Calculated properties

* amorphous InGaZnO_x (In/Ga/Zn molar ratio 2/3/1), Ga atom (bonded to 5 O; 2.83 Å from the defect) at interstitial H (charge +1; as a hydroxyl; nearest metals Ga at 2.4 Å, In at 2.5 Å, Ga at 2.5 Å, Ga at 2.8 Å and Ga at 3.0 Å): r2SCAN meta-GGA (remark: not checked against measurements; a learned potential made the glass; includes a lasting rearrangement of the glass; without the cell's charged background, about 0.2 eV higher per unit of positive charge; with the core hole its sign may differ) initial-state contribution to the Ga 1s binding energy shift from the average over Ga atoms in the defect-free film -0.21 eV, Ga 1s BE shift (initial state only, same atom, defective minus pristine) -0.13 eV
* beta-Ga2O3 in C2/m, vanadium (V, which isn't a vacancy) on Ga's site, on the Ga site with 6 O neighbours at a mean 2.00 Å, net spin 1 μB at charge +1 and 2 μB at charge 0: HSE06 hybrid DFT (remark: such barriers missed their lab check, and real ones can be far lower) classical thermal barrier for electron capture from the 1D configuration-coordinate model, starting charge state +1 0.17 eV, Marcus electron-capture barrier, q = +1 0.18 eV
* NbN in P-6m2, Mn migration by the vacancy mechanism, on N's site, paired with a vacancy of N: PBEsol on r²SCAN geometries (remark: not checked against measurements) binding energy of the solute–vacancy pair (positive values mean binding) 0.66 eV
* H transfer to the surface, SiHOC(CH3)(CHC(CH3)(O))* → SiOC(CH3)(CHC(CH3)(O))* + H*, on Pt(111): harmonic transition-state theory on optB88-vdW//rev-vdW-DF2 (remark: the same calculation in rev-vdW-DF2 missed its lab check on barriers) log10 of the forward rate coefficient in s⁻¹ at 200 °C 8.5, log10 of the forward rate coefficient in s⁻¹ at 300 °C 9.4, log10 of the forward rate coefficient in s⁻¹ at 400 °C 9.9, log10 of the backward rate constant in site⁻¹ s⁻¹ at 300 °C and unit coverages 9.6
* β-SiC, Rh at the Si position (Rh_Si), spin-polarized, total moment 0 μB at charge state +1 and 1 μB at charge state 0: HSE06 hybrid DFT (remark: such energies were too low in their lab check) vertical luminescence energy for conduction-band electron capture, initial defect charge +1 0.23 eV, optical ionization energy (vertical) for electron detrapping from charge 0 0.85 eV, vertical emission energy for radiative hole capture at charge state 0 1.37 eV, E_abs for hole photoemission to the valence band from q = +1 (vertical) 1.99 eV
* a single Zn adatom at an A step (with a square microfacet) of Ni(111): r²SCAN+rVV10 adsorption energy difference between the foot of the step and the terrace (step minus terrace, negative if the step is favored) -0.769 eV
* cubic Ge in Fd-3m, no. 227, Te substituting for Ge at the 30° Shockley partial, Burgers vector 1/6⟨112⟩, line along ⟨110⟩, glide plane (111), core structure: glide set, with its core atoms paired along the line, one defect per 16.1 Å of line: HSE06 on r²SCAN geometries (remark: the same calculation in r2SCAN missed its lab check in Si; an electronic state is unsure) defect–dislocation binding energy at midgap E_F, q = 0 at the core and q = +2 in the bulk, positive for attraction 0.76 eV, defect–dislocation binding energy for q = +2, positive for attraction 0.35 eV
* BP (space group F-43m) doped with 6.7×10²⁰ cm⁻³ Ge occupying 1.56% of the B sublattice, periodically doped with neutral impurities, r2SCAN cell parameters from before doping, excluding SOC: TASK on r²SCAN geometries (remark: not checked against measurements) Fermi level relative to the conduction band minimum of the undoped host at the same electron concentration with a jellium background 0.199 eV
* TaSi2 in P6222, free-standing 1.75 nm thick (0001) film, 8 atomic layers: RPBE on rescaled r²SCAN geometries (remark: this method missed its lab check on elements' work functions) workfunction ϕ 4.12 eV
* low-cristobalite SiO2(101) with 4.9 single silanol groups per square nanometre, reaction Al-O-H* + Hf(NMe2)4 → Al-O-Hf(NMe2)3* + HNMe2 (next cycle's ligand exchange; following O-H* + AlMe3 → O-AlMe2* + CH4 and then O-AlMe2* + H2O → O-AlMe(OH)* + CH4 and then O-AlMe(OH)* + H2O → O-Al(OH)2* + CH4; the grafted Al is bonded to one O and one OH of the surface), surface supercell of 1.63 nm²: RPBE//r²SCAN+rVV10 (remark: r2SCAN+rVV10 missed its lab check on barriers; a barrierless path may exist; a higher saddle may lie on the way; a lower path may exist; other bonds change too; the path ends above the lowest product, and the step's own rise may be far lower; the starting surface has a lower form) overall activation energy, largest rise from any state to a later one, with desorption included 0.49 eV
* interstitial oxygen near the interface between amorphous Al2O3 and bixbyite In2O3(001), 7.5 Å into the bixbyite In2O3 from interface 1, bonded to 1 In + 2 O at charge +2, bonded to 4 In at charge -2: TASK (remark: one site in one model; the defect moves or rebonds away from this site; its depth differs with its charge; the same calculation in HSE06 missed its lab check) 0/-2 transition level above the VBM of bixbyite In2O3 1.66 eV
* Ru(0001) with 0.25 ML of O in hcp hollows, (2×2), band of the antisymmetric Ru-O stretch of O bonded to three Ru and Si (one mode per cell) at the reacting site after the step SiMe3(NMe2) → SiMe3* + NMe2*, simulation cell of 1.0 nm²: DFT (PBEsol) (remark: the product may have lower forms) bond length averaged over the stretching bonds 2.185 angstrom
* aqueous Ti–N bond cleavage by HF and H3O⁺ in the TiF3-NHTi(OH)3 cluster model of an oxidized titanium nitride surface, microsolvated by 3 additional H2O, c(preassociated etchant) = 1 mol/L, entering ligand first adds to the metal center: r²SCAN-D4/SMD//B3LYP-D4 (remark: this method missed its lab check; includes the metal's uptake of water; the metal may hold too few waters; forms with a further bridge, which can be much lower, were left out) ΔG(separated reactants → reactant complex) at 25 °C -76.6 kJ/mol, ΔG‡(TS1) vs. separated reactants (Ti–F formation, 25 °C) -61.9 kJ/mol, ΔG of the first intermediate (bond unbroken, new non-aqua ligand on the metal) vs. separated reactants at 25 °C -72.0 kJ/mol, ΔG(separated reactants → Int2) at 25 °C, with the bond still intact and a new ligand other than water on the metal -116.5 kJ/mol, free energy of the third transition state (Ti-N bond breaking with hydrogen transfer) with respect to the isolated reactants at 25 °C -84.0 kJ/mol, ΔG of the product complex vs. separated reactants (25 °C) -203.2 kJ/mol
* Si-N bond breaking in silicon nitride (modeled by the cluster Si(NH2)F2-N(SiH3)2) by an aqueous etchant of HF plus H3PO4, explicit solvation by 3 extra waters, 1 molar etchant in preassociated form, associative channel: r²SCAN-D4/SMD//B3LYP-D4 (remark: this method missed its lab check; another of the molecules may react from a side branch more easily; rough, as its top isn't a saddle; ωB97M-V's Si-N barriers are far below those from measured etch rates) activation free energy at 25 °C (largest rise from the reactants or any earlier minimum) 27.2 kJ/mol, per-bond log10 TST rate (rate in s⁻¹) for 1 M preassociated etchant at T = 25 °C 8.0
* orthorhombic TiSi2 in Cmcm, no. 63, Sb_i migration, a < c < b: r2SCAN meta-GGA (remark: not checked against measurements) E_m along [001] 2.37 eV, migration energy in the (010) plane 2.48 eV, upper bound on the migration barrier for three-dimensional diffusion 3.94 eV, solution energy at the highest saddle point, relative to bulk Sb 8.68 eV
* hexagonal InP in P6_3mc, no. 186, wurtzite, uniaxial tension along [2-1-10], all other stress components relaxed: RPBE true axial stress σ_t under 30% tensile strain 9.80 GPa, true axial stress σ_t under 31.2% tensile strain 9.78 GPa
* trigonal HfS2 in P-3m1, no. 164, 1T phase, [10-10] uniaxial tensile loading, remaining stresses relaxed to zero: r²SCAN+rVV10 ΔV/V_0 at 1% tensile strain 0.6 %, ΔV/V_0 at 2.5% tensile strain 1.6 %, ΔV/V_0 at 5% tensile strain 3.1 %, ΔV/V_0 at 7.5% tensile strain 4.7 %, ΔV/V_0 at 10% tensile strain 6.0 %, ΔV/V_0 at 12.5% tensile strain 7.3 %
* m-HfO2, Ta–C complex (Ta_Hf–C_O), charge 0, spin 1/2, on the O site with 4 Hf at a mean 2.20 Å, about C1 symmetry, nucleus: C with 1 Ta at 2.03 Å and 3 Hf at 2.25 to 2.34 Å, part of the defect and with the most spin: r²SCAN on HSE06 geometries (remark: this charge is never the stable one; in a test radical the isotropic part was over 25% off the all-electron value) ¹³C Fermi contact term a 79.5 MHz, ¹³C anisotropic hyperfine parameter b (A∥ = a + 2b) 58.9 MHz
* zinc blende GeSi, Co at the Si position (Co_Si), modeled as ordered, uncharged defect, 1 unpaired e⁻: r²SCAN + T-matrix and Boltzmann transport (remark: this method missed its lab check; leaves out scattering by the defect's spin or reorientation; rough, as its electronic state depends on the k-points; the real, disordered material conducts heat much less well) number density of defects degrading the 300 K lattice thermal conductivity by 10% 6.8e+17 cm⁻³, number density of defects degrading the 300 K lattice thermal conductivity by 50% 1.7e+19 cm⁻³
* polar orthorhombic (Pca21) HfO2 with Sc on 6.25% of the cation sites and compensating vacancies on 1.56% of the O sites, (111) film at 0% biaxial strain, one quasi-random Hf30Sc2O63 cell: r²SCAN+rVV10 mean polar displacement of the anions from their fluorite sites 0.272 angstrom
* hydroxylated wz-ZnO(0001) (5.6 μ-OH nm⁻²), Zn atom (in C2H5OZn; bonded to O, and to 2 O of the surface) of the adsorbed product of the step O-ZnEt* + H2O2 → O-Zn(OEt)* + H2O (earlier: ZnEt2 binds at O-H and loses Et as C2H6), coverage 0.92 × 10¹⁴ cm⁻²: HSE06 ΔSCF on r²SCAN+rVV10 geometries (remark: its lab check passed, but had no case like this; the slab has an unscreened polarization field; the slab's own field lowers the top's lines by roughly 0.2 eV against the substrate's; its calibration, in a metal, may not carry over; the product may have lower forms) Zn 2p3/2 binding energy (referenced to the vacuum level of the adsorbate-free surface, calibrated to one measured line) 1024.54 eV
* bare α-Al2O3(1-102), etch step *Al + *OH + HCl(g) → *Al-Cl + H2O(g) (HCl turning OH into H2O; once the site has reacted with 1 HCl), 1.22 nm² cell: r²SCAN+rVV10 (remark: not checked against measurements) adsorption energy of the pre-reaction complex (negative if exothermic) -0.62 eV, energy of the separated products relative to the separated reactants 0.99 eV, energy of reaction from infinitely separated reactants to surface-bound products prior to desorption -0.39 eV
* wet chemical oxidation of the Si-Si bond of SiF3-SiH2SiH3 (Si cluster model) with aqueous H2O2, extra explicit H2O: 3, etchant: 1 mol/L, reaction type: multistep oxidation: LC-ωPBE-D3(BJ)/SMD//B3LYP-D4 (remark: this method missed its lab check) ΔG(separated reactants → reactant complex) at 25 °C 30.7 kJ/mol, ΔG‡(TS1) vs. separated reactants (Si–O formation, 25 °C) 33.8 kJ/mol, relative free energy ΔG of the adduct IM1 at 25 °C (separated reactants taken as zero) 27.5 kJ/mol, Gibbs free energy of the second intermediate (adduct) relative to the separated reactants at 25 °C 30.1 kJ/mol, G_rel(TS3) referenced to separated reactants, Si-O bond making, Si-Si and O-O bond breaking plus H transfer, 25 °C 75.9 kJ/mol, ΔG of the product complex vs. separated reactants (25 °C) -506.7 kJ/mol
* interstitial O near the interface of amorphous Al2O3 on amorphous InGa3Zn2O8, 0.2 Å into the amorphous Al2O3 from interface 1, bonded to 1 Ga + 1 O at charge +1, bonded to 2 Ga + 1 Zn at charge -2: HSE06 hybrid DFT (remark: one site in one model; its depth differs with its charge; this method missed its lab check; includes rebonding) mass-weighted displacement ΔQ between charge states 0 and -2 19.9 amu^½ Å
* Co(CH2CHCH2)(CO)3* → Co(CO)3* + CH2CHCH2* on CH2CHCH2-precovered (2.6 nm⁻²) Co/Si-terminated CoSi(100), A = 1.56 nm²: r²SCAN+rVV10//rev-vdW-DF2 (remark: the same calculation in rev-vdW-DF2 missed its lab check on clean surfaces' barriers; the slab's lower magnetic state isn't used) activation energy from the adsorbed reactant 1.32 eV, coverage-induced shift of the transition-state energy from its clean-surface value, both relative to the gas phase 0.39 eV
* cubic Au in Fm-3m, no. 225, Pb substituting for Au at the (111) coherent twin boundary: RPBE on rescaled r²SCAN geometries (VASP) (remark: not checked against measurements) E_seg at the site nearest the fault plane, negative for binding -0.054 eV
* cubic Sc2O3 in Ia-3, no. 206, Zr–Al complex (Zr_Sc–Al_Sc), most stable configuration of each charge state: r2SCAN meta-GGA (remark: not checked against measurements) relaxation volume at charge -1, Fermi level at the top of the valence band -2.4 Å3, Ω_rel for q = -1 with E_F at the conduction-band minimum -3.7 Å3, minimum dE_f/dε over defect orientations for biaxial tensile strain in the (001) plane, q = -1, E_F at the VBM 23 meV/%, maximum dE_f/dε over defect orientations for biaxial tensile strain in the (001) plane, q = -1, E_F at the VBM 39 meV/%, strain derivative of the defect formation energy for uniaxial stress along [110] (tensile strain positive), charge state -1, E_F at the VBM, minimum over defect orientations -14 meV/%, strain coefficient of the formation energy (tension positive) for uniaxial loading along [110] with free lateral relaxation, most positive over orientations, charge -1, Fermi level at E_V 31 meV/%
* AlN, Sc–Ge complex (Sc_Al–Ge_Al), charge 0, spin 1/2, about C1 symmetry, nucleus: Al with 4 N at 1.87 to 1.90 Å, 3.17 Å from the atom with the most spin: r²SCAN on HSE06 geometries (remark: this charge is never the stable one) aluminum-27 nuclear quadrupole coupling eQV_zz/h -2.13 MHz, integrated spin magnetization in the atom's Voronoi volume 0.010 electrons
* BaF2 (111), reaction Ba(NMe2)* + F* + Ga(NMe2)3(g) → Ba(NMe2)2* + GaF(NMe2)2(g) at a top Ba atom (originally bonded to 7 F), cell area 1.48 nm²: HSE06-D3(BJ)//r²SCAN+rVV10 (remark: not checked against measurements) ligand uptake energy (negative = exothermic) 1.38 eV
* rutile GeO2 (P42/mnm) with F/(F+O) = 2.08% (1.5×10²¹ cm⁻³), periodically doped with neutral impurities, r2SCAN cell parameters from before doping, excluding SOC: TASK on r²SCAN geometries (remark: not checked against measurements) VBM shift upon doping, with host-core alignment -0.063 eV, spectral weight retained by the valence band edge 98 %, F-projected weight of the valence-band edge 0.2 %, conduction-band shift ΔE_c relative to the undoped crystal, aligned at the host cores -0.137 eV, spectral weight retained by the conduction band edge 99 %, F share of the CB edge 0.5 %
* R-type (parallel) bilayer GaSe sliding from the AbbA BccB state to the AbbA CaaC state, out-of-plane pressure of 4 GPa, stacking labeled bottom to top, anions in uppercase: r²SCAN+rVV10 (remark: not checked against measurements; the shear stress is rough) maximum interfacial shear stress between the sliding layers 902 MPa
* the gas-phase dissociative ionization e⁻ + Se(OiPr)2 → Se(OiPr)⁺ + OiPr + 2 e⁻: ωB97M-V//ωB97X-D3(BJ) (remark: not checked against measurements) thermochemical threshold at 0 K 10.84 eV